Simulation summary

Formula  Symmetry  System  Functional  Result
lead zinc fluoride Pb2ZnF6  P-3m1  -  HSE  average volume per atom 13.6 Å3/atom
lithium magnesium aluminum selenide LiMg2AlSe4  Pmn21  -  r²SCANh  average volume per atom 24.8 Å3/atom
strontium palladium phosphide SrPd3P  P4/nmm  -  r²SCAN  magnetization M 0.00 Bohr magnetons per atom
beryllium cobalt oxide BeCoO2  Pna21  -  r²SCAN+U  average volume per atom 9.1 Å3/atom
FeSbO2F2  C2/c  -  r²SCAN+U  ΔEf -2.08 eV/atom
UAsN  P4/nmm  -  r²SCAN  mass per unit volume 10.98 g cm⁻³; decomposition energy ΔEd (compound minus competing phases) 115 meV per atom; atomization energy per atom 5.59 eV/atom; DOS at EF 0.60 per eV per atom
scandium platinum silver germanide ScPt4AgGe  P4/mmm  spin-restricted  r²SCAN  ΔEf -0.72 eV/atom
yttrium cobalt chromium oxide Y2CoCrO6  P21/c  -  r²SCAN  largest local moment 2.34 μ_B; μ_0M_s 0.33 T; magnetic energy difference ΔE = E_other − EFM (lowest-energy other order) 27 meV per magnetic atom